First-principles data

wurtzite AlN [P63mc], Ni on Al's site, charge -1, spin 1, about Cs symmetry, nucleus: Al with 4 N at 1.85 to 1.92 Å, 3.06 Å from the atom with the most spin by DD-PBE0 on HSE06 geometries (remark: the isotropic part lacks core polarization) → isotropic ²⁷Al HFCC -1.91 MHz, ²⁷Al anisotropic hyperfine constant b (A∥ = a + 2b) 0.56 MHz
θ-Al₂O₃ [C2/m, No. 12], F-F pair (F_O–F_O), charge -1, spin 1/2, on the O site with 3 Al at a mean 1.83 Å and the O site with 3 Al at a mean 1.79 Å, about C1 symmetry, nucleus: Al with 2 O at 1.83 to 1.87 Å, 1 F at 1.98 Å and 1 Al at 2.46 Å, with the most spin by HSE06 (remark: the isotropic part lacks core polarization) → isotropic ²⁷Al HFCC 30.8 MHz, ²⁷Al anisotropic hyperfine constant b (A∥ = a + 2b) 32.6 MHz
GaN, Al-B pair (Al_Ga–B_Ga), charge +1, spin 1/2, about Cs symmetry, nucleus: Al with 4 N at 1.88 to 1.89 Å, part of the defect, 1.89 Å from the atom with the most spin by HSE06 (remark: the isotropic part lacks core polarization) → isotropic ²⁷Al HFCC -28.6 MHz, ²⁷Al anisotropic hyperfine constant b (A∥ = a + 2b) 1.12 MHz